Computed values

crystal	symmetry	theory	result	experimental value
Sc4CsSe6	P2/m	GGA-PBEsol	mass density 4.41 g cm⁻³; formation energy with respect to competing phases 21 meV atom⁻¹; DOS(E_F) 0.28 per eV per atom	-
V5CrF24	P-1	r2SCAN+rVV10	mass density 3.54 g cm⁻³	-
AlInN2	I-42d	r2SCAN+rVV10	mass density 5.58 g cm⁻³; formation energy with respect to competing phases 31 meV atom⁻¹; atomization energy per atom 4.88 eV per atom	-
In2LiAsTe2	I-4m2	r2SCAN+rVV10	mass density 5.08 g cm⁻³; formation energy with respect to competing phases 8 meV atom⁻¹; atomization energy per atom 3.11 eV per atom	-
Sn8Au7IrMg8	F-43m	r²SCAN	mass density 8.53 g cm⁻³; formation energy with respect to competing phases -3 meV atom⁻¹; atomization energy per atom 3.42 eV per atom; DOS(E_F) 0.34 per eV per atom	-
HoInS2	R-3m	r2SCAN+rVV10	mass density 5.73 g cm⁻³; formation energy with respect to competing phases 65 meV atom⁻¹	-
NaSr5GeSe5	Pm	r²SCAN	mass density 4.24 g cm⁻³; formation energy with respect to competing phases 48 meV atom⁻¹; atomization energy per atom 4.18 eV per atom	-
Al2LaSr2O7	I4/mmm	r²SCAN	mass density 5.53 g cm⁻³; formation energy with respect to competing phases 36 meV atom⁻¹; atomization energy per atom 6.09 eV per atom; DOS(E_F) 0.46 per eV per atom	-
SnC2N4	Pbcn	r2SCAN+rVV10	mass density 3.35 g cm⁻³; formation energy with respect to competing phases 129 meV atom⁻¹; atomization energy per atom 5.34 eV per atom	-
Re2Ca2LiCsO10	P2_1	r²SCAN	mass density 5.11 g cm⁻³; formation energy with respect to competing phases 91 meV atom⁻¹; atomization energy per atom 5.41 eV per atom	-
TaS	P4/nmm	r2SCAN+rVV10	mass density 11.44 g cm⁻³; atomization energy per atom 6.46 eV per atom; DOS(E_F) 0.586 per eV per atom	TaS (phase not stated): density 9.2 g/cm³
SnScAgSe2S2	Imma	r2SCAN+rVV10	mass density 4.99 g cm⁻³; atomization energy per atom 4.19 eV per atom	-
Cr4B3N	Cmcm	r²SCAN	mass density 6.28 g cm⁻³; formation energy with respect to competing phases 51 meV atom⁻¹; atomization energy per atom 5.17 eV per atom; DOS(E_F) 0.48 per eV per atom	-
Mo12Mg11O48	P-1	r2SCAN+U	mass density 3.84 g cm⁻³; formation energy with respect to competing phases 57 meV atom⁻¹	-
ScO2H	R-3m	vdW-DF-cx	mass density 3.37 g cm⁻³; formation energy with respect to competing phases 64 meV atom⁻¹	ScO2H (orthorhombic, Cmcm): density 3020 kg/m³, or 3.02 g/cm³
BeGaAsTe	Pmm2	r2SCAN+rVV10	mass density 5.19 g cm⁻³; atomization energy per atom 3.51 eV per atom	-
CdMg3Ca2P4	P-3m1	r²SCAN	mass density 2.98 g cm⁻³; formation energy with respect to competing phases -1 meV atom⁻¹; atomization energy per atom 3.44 eV per atom	-
Ti2HfMg3N6	C2/m	vdW-DF-cx	mass density 5.82 g cm⁻³; formation energy with respect to competing phases 19 meV atom⁻¹	-
OsRe17GeAs41	Cm	r2SCAN+rVV10	mass density 10.69 g cm⁻³; formation energy with respect to competing phases 27 meV atom⁻¹; atomization energy per atom 4.61 eV per atom; DOS(E_F) 0.23 per eV per atom	-
PdZn29O30	Cm	r²SCAN	mass density 5.83 g cm⁻³; formation energy with respect to competing phases 44 meV atom⁻¹; atomization energy per atom 3.76 eV per atom	-
MoTaHfO6	P2_1/c	r2SCAN+U+rVV10	mass density 8.54 g cm⁻³; formation energy with respect to competing phases 37 meV atom⁻¹	-
AlMn	Pmma	r²SCAN	mass density 4.87 g cm⁻³; formation energy with respect to competing phases 17 meV atom⁻¹; atomization energy per atom 3.72 eV per atom; DOS(E_F) 0.38 per eV per atom	AlMn (τ (L1_0), P4/mmm): density 5.2 g/cm³
Zr21Mg6C26	Fm-3m	r²SCAN	mass density 5.61 g cm⁻³; formation energy with respect to competing phases 225 meV atom⁻¹; atomization energy per atom 6.75 eV per atom; DOS(E_F) 0.44 per eV per atom	-
BiAsO3	P2_1/c	r2SCAN+rVV10	mass density 7.38 g cm⁻³; formation energy with respect to competing phases -42 meV atom⁻¹; atomization energy per atom 4.23 eV per atom	-